Calculations on LaYS2 (space group P4/mmm) with MACE-MPA-0 (machine-learned potential) (remark: without LO-TO splitting) yield a highest zone-center phonon of 266 cm⁻¹.

With PBEsol, we obtain for Ba2Ag3Ga (space group Pmm2) (remark: without LO-TO splitting) a highest zone-center phonon of 165 cm⁻¹.

With PBEsol, we obtain for MoPt2 (space group Immm) (under biaxial strain of +1.6% in the (100) plane, other dimensions fixed) (remark: without LO-TO splitting) a highest zone-center phonon of 168 cm⁻¹.

Calculations on Ti2RhPtPb2 (space group P-6m2) (on the lattice of Ti2RhPtAl2) with PET-OMat-S (machine-learned potential) (remark: without LO-TO splitting) yield a highest zone-center phonon of 316 cm⁻¹.

With PET-OMat-S (machine-learned potential), we obtain for Co2ZrGe2 (space group I4/mmm) (+1.6% equibiaxial strain in (110)) (remark: without LO-TO splitting) a highest zone-center phonon of 319 cm⁻¹.

With HSE06+D3, we obtain for Ga2PbBr6 (space group R3) (under biaxial strain of -4.5% in the (0001) plane, other dimensions fixed) (remark: without LO-TO splitting) a highest zone-center phonon of 314 cm⁻¹.

With PBEsol, we obtain for BiSbGeO5 (space group Cm) (+0.8% uniaxial strain parallel to [001]) (remark: without LO-TO splitting) a highest zone-center phonon of 840 cm⁻¹.

With HSE06+D3, we obtain for Cd2Al2Se5 (space group P-3m1) (on the lattice of Mg2Al2Se5) (remark: without LO-TO splitting) a highest zone-center phonon of 489 cm⁻¹.

With HSE06, we obtain for ordered Mg0.25Hg0.25Zn0.5Te (space group P3m1) (-1% equibiaxial strain in (0001)) (remark: without LO-TO splitting) a highest zone-center phonon of 276 cm⁻¹.

Calculations on Rb2NaRhI4Br2 (space group C2/m) with PBEsol (remark: without LO-TO splitting) yield a highest zone-center phonon of 244 cm⁻¹.

With PET-OMat-S (machine-learned potential), we obtain for Cu2Sb-type MnAlGe (space group P4/nmm) (at 15 GPa) (remark: without LO-TO splitting) a highest zone-center phonon of 400 cm⁻¹.

With SevenNet-0 (machine-learned potential), we obtain for ScPd4Au (space group F-43m) (remark: without LO-TO splitting) a highest zone-center phonon of 311 cm⁻¹.

Calculations on V5Pb (space group Cmmm) with HSE06 (remark: without LO-TO splitting) yield a highest zone-center phonon of 326 cm⁻¹.

Calculations on K2HgSnTe4 (space group I-42m) with LDA (remark: without LO-TO splitting) yield a highest zone-center phonon of 186 cm⁻¹.

Calculations on CaAuSb (space group P63mc) (+1.2% uniaxial strain parallel to [1-100]) with PBEsol (remark: without LO-TO splitting) yield a highest zone-center phonon of 217 cm⁻¹.

With PBEsol, we obtain for ordered GaP0.4As0.4Sb0.2 (space group R3m) (remark: without LO-TO splitting) a highest zone-center phonon of 358 cm⁻¹.